First-principles data

We ran r2SCAN on SrIr2GaSn [P4/nmm, No. 129] and found that its calculated SOC-corrected band gap is 0.00 eV. We ran r2SCAN on Pd5TeSe8 [Cm] and found that its calculated SOC-corrected band gap is 0.00 eV. We ran r2SCAN on FeRuIrAl [F-43m] and found that its calculated SOC-corrected band gap is 0.00 eV. When LiIr3O8 [P21/c] is calculated with HSE06, the calculated SOC-corrected band gap is 0.10 eV and the calculated minimum direct band gap with spin-orbit coupling is 0.22 eV. When Sc2Ir2Ga3Ge [Cm] is calculated with r2SCAN, the calculated SOC-corrected band gap is 0.00 eV. When Mg8Sn [I4/mmm, No. 139] is calculated with r2SCAN, the calculated SOC-corrected band gap is 0.00 eV. We ran r2SCAN on MnNi3Pt12 [P4/mmm, No. 123] and found that its calculated SOC-corrected band gap is 0.00 eV. We ran r2SCAN on HfFe8Al3 [P3m1, No. 156] and found that its calculated SOC-corrected band gap is 0.00 eV.